DFT results

r2SCAN gives Ba2NbSnO6 [Fm-3m, #225] (remark: doubtful: the cell and its end members may not have kept one structure) an excess enthalpy over a mechanical mixture of Pm-3m BaNbO3 and Pm-3m BaSnO3 of 75.81 meV/atom.